When tetragonal IrIn₂ (space group I4/mcm, tetragonal) is calculated with r²SCAN, the formation energy is -0.23 eV per atom. When MgZn3O4 (space group P21/m) is calculated with GGA-PBEsol, the formation energy is -1.71 eV per atom. When tetragonal CaRhGa₃ (space group I4mm, tetragonal) is calculated with GGA-PBEsol, the formation energy is -0.55 eV per atom. When trigonal W₂Si (space group P3̄1m, trigonal) is calculated with AM05, the formation energy is 0.57 eV per atom. We ran HSE06+D3(BJ) on a free-standing 2D crystal of monoclinic InGeS₃ (space group C2/m, monoclinic) (1-layer-thick film) (remark: doubtful: it includes the strain energy of another functional's geometry) and found that its formation energy is -0.50 eV per atom. When monoclinic Ni₂Co₈Pt (space group C2/m, monoclinic) is calculated with HSE (remark: doubtful: it includes the strain energy of another functional's geometry), the formation energy is -0.16 eV per atom. When GaMoO4F (space group P4/nmm) is calculated with SCAN+rVV10 (remark: doubtful: it includes the strain energy of another functional's geometry), the formation energy is -2.27 eV per atom. When triclinic ordered Hf₀.₅Ti₀.₅Te₁.₂₅S₀.₂₅Se₀.₅ (space group P1, triclinic) is calculated with rev-vdW-DF2, the formation energy is -0.96 eV per atom. We ran r2SCAN+D3(BJ) on orthorhombic CaAg₂SiSe₄ (space group I222, orthorhombic) and found that its formation energy is -0.80 eV per atom. When orthorhombic Sc₂S₂Te (space group Immm, orthorhombic) is calculated with GGA-PBEsol, the formation energy is -1.72 eV per atom. We ran DFT-LDA on a free-standing 2D crystal of monoclinic CoTeI (space group P2₁/m, monoclinic) (1-layer-thick film) (remark: doubtful: it includes the strain energy of another functional's geometry) and found that its formation energy is -0.29 eV per atom. When Nb2IrPd (space group P4/mmm) is calculated with GGA-PBEsol, the formation energy is -0.46 eV per atom. When orthorhombic Ta₄Re₂MoIr (space group Pmmm, orthorhombic) is calculated with PET-OMAD-S (machine-learned potential), the formation energy is -0.38 eV per atom. When Pt5Al (space group Cmmm) is calculated with DFT-LDA (remark: doubtful: it includes the strain energy of another functional's geometry), the formation energy is -0.47 eV per atom. We ran TM on Ti7VCN7 (space group R3m) (remark: doubtful: it includes the strain energy of another functional's geometry) and found that its formation energy is -1.64 eV per atom. When orthorhombic Cu₂GeS₃ (space group Fdd2, orthorhombic) is calculated with SCAN+rVV10 (remark: doubtful: it includes the strain energy of another functional's geometry), the formation energy is -0.44 eV per atom. In the lab, Cu2GeS3 (Cc) shows a formation enthalpy of -213.7 kJ/mol (298 K, EMF). We ran BLYP on tetragonal La₅TlSe₄ (space group I4/m, tetragonal) (remark: doubtful: it includes the strain energy of another functional's geometry) and found that its formation energy is -1.68 eV per atom. We ran HSE on W3GeSi5 (space group I4mm) (remark: doubtful: it includes the strain energy of another functional's geometry) and found that its formation energy is -0.29 eV per atom. When tetragonal TiNbWAl (space group P4mm, tetragonal) is calculated with HSE (remark: doubtful: it includes the strain energy of another functional's geometry), the formation energy is -0.27 eV per atom. When rhombohedral SnHgSe₂ (space group R3m, rhombohedral) is calculated with r2SCAN+D3(BJ), the formation energy is -0.21 eV per atom. When RuPtAl4 (space group R-3m) is calculated with AM05 (remark: doubtful: it includes the strain energy of another functional's geometry), the formation energy is -0.45 eV per atom. When a free-standing 2D crystal of rhombohedral ordered Zr₀.₂₅Ti₀.₇₅Te₂ (space group R3̄m, rhombohedral) (1-layer-thick film) is calculated with r2SCAN+D3(BJ), the formation energy is -0.76 eV per atom. We ran r²SCAN on Al4AsSb3 (space group P3m1) and found that its formation energy is -0.32 eV per atom. We ran GGA-PBEsol on Ti4MoN4 (space group I4/m) and found that its formation energy is -1.65 eV per atom. We ran GGA-PBEsol on CaNi4Si2 (space group I4/mcm) and found that its formation energy is -0.58 eV per atom. We ran GGA-PBEsol on monoclinic La₆AgAuO₁₂ (space group C2/m, monoclinic) and found that its formation energy is -2.77 eV per atom. We ran SevenNet-l3i5 (machine-learned potential) on tetragonal ordered NiZr₀.₈₇₅Ti₀.₁₂₅ (space group I4/mmm, tetragonal) and found that its formation energy is -0.36 eV per atom. When tetragonal MnFe₈Co₃Ni₄ (space group P4mm, tetragonal) is calculated with r²SCAN (remark: doubtful: it includes the strain energy of another functional's geometry), the formation energy is 0.04 eV per atom. When monoclinic ordered PbSr₀.₅Ca₀.₅Te₂ (space group P2/m, monoclinic) is calculated with GGA-PBEsol, the formation energy is -0.99 eV per atom. We ran PET-OMat-S (machine-learned potential) on monoclinic ordered InCl₀.₆I₀.₄ (space group C2/m, monoclinic) and found that its formation energy is -0.80 eV per atom. We ran r²SCAN on rhombohedral Zr₃NbN₄ (space group R3̄m, rhombohedral) and found that its formation energy is -1.74 eV per atom. When tetragonal NiCu₂Al (space group I4̄m2, tetragonal) is calculated with r²SCAN, the formation energy is -0.28 eV per atom.